compound  space group  functional  result
Cd2SnGeAs4  I-4  DFT-HSE06  calculated direct gap E$_{g}$^dir 0.41 eV
IrKS$_{6}$Sn$_{2}$  C2/m, #12  DFT-r2SCAN  energy released on O$_{2}$ uptake 4.03 eV per molecule; first-step gravimetric O$_{2}$ capacity 14.5 %
NaO$_{6}$ReSr$_{2}$  P2$_{1}$/c, #14  DD-r²SCANH with spin-orbit coupling  lowest direct band-to-band transition energy minus band gap in DD-r2SCANH 0.11 eV
BiCs$_{2}$F$_{6}$Tl  Fm-3m, #225  DFT-HSE06  calculated band gap E$_{g}$ 3.76 eV